DFT results

Calculations on an isolated sheet of Nb3Se8Sn with GFN1-xTB (tight binding) yield a mean density of states in a window of roughly ±0.4 eV centred on E_F of 0.897 states/eV per atom.
Calculations on O substituting for B in AlB2-type MgB2 (space group P6/mmm) (1 in 16) with PBE+D3(BJ) yield a mean density of states in a window of roughly ±0.4 eV centred on E_F of 0.207 states/eV per atom.